Calculated properties

r2SCAN+rVV10 predicts that a shorted capacitor of polar (Pca21) Hf0.5Zr0.5O2 (001) between Mo(110) electrodes (8 cation planes thick, ordered alloy, bcc Mo strained to fit the film, abrupt single-domain model, polarization counted from cubic fluorite, with 1/6 O added for each outermost cation at its top interface, polarized away from the top interface) (remark: not checked against measurements) has an out-of-plane electric field Ez inside the film (negative if antiparallel to P) of 1.2 MV/cm.